r²SCAN+U gives vanadium oxyphosphate (VO(PO4)) (C2) (temperature: 300) a lattice thermal conductivity along c at 300 K by the Boltzmann equation in r2SCAN+U of 9.17 W/(m K).